Computed values

Calculations on PbFe2ZrO6 [R3, No. 146] with DFT (PBE) yield a net magnetic moment of 0.00 μB/atom.
Calculations on FeRhPtAl [Pmmm, No. 47] (at 3 GPa) with r2SCAN+rVV10 yield a net magnetic moment of 0.98 μB/atom.
With DFT (PBE), we obtain for Fe3Pt6Ni2Ag [C2/m, No. 12] (+2.4% biaxial strain in the (010) plane, other dimensions held) a net magnetic moment of 1.13 μB/atom.
Calculations on VTaSe4 [P-6m2, No. 187] (-3% biaxial strain in the (0001) plane) with DFT (r2SCAN) yield a net magnetic moment of 0.16 μB/atom.
Calculations on TaVO4 [Cmmm, No. 65] (+1.6% biaxial strain in the (001) plane) with DFT (LDA) yield a net magnetic moment of 0.33 μB/atom.
With DFT (LDA), we obtain for TiRhAl2 [I4/mmm, No. 139] (on the lattice of TiCoAl2) a net magnetic moment of 0.31 μB/atom.
With LDA (VWN), we obtain for SnNiPF [P4/mmm, No. 123] (at 12 GPa) a net magnetic moment of 0.16 μB/atom.
Calculations on Co2CrSi [Fm-3m] with WC yield a net magnetic moment of 1.00 μB/atom.